Calculated properties

According to PBEsol on HSE06 geometries, Cu substituting for Zn paired with a missing Zn atom in ZnO (zinc(II) oxide) (charge -2, spin 1/2, about Cs symmetry, nucleus: Zn with 4 O at 1.95 to 1.98 Å, 3.23 Å from the atom with the most spin, mean of 2 alike) has an eQV_zz/h (⁶⁷Zn) of 4.03 MHz and a Voronoi atomic spin population ρ of 0.000 electrons. According to PBEsol on HSE06 geometries, F substituting for O paired with Li substituting for Zn in InGaZnO4 (indium gallium zinc oxide) (P2/m, No. 10) (Ga and Zn ordered in rows, charge +1, spin 1/2, on the O site with 3 In and 1 Zn at a mean 2.12 Å, about Cs symmetry, nucleus: Zn with 4 O at 1.93 to 1.98 Å, 2.53 Å from the atom with the most spin) has an eQV_zz/h (⁶⁷Zn) of -7.02 MHz and a Voronoi atomic spin population ρ of 0.032 electrons.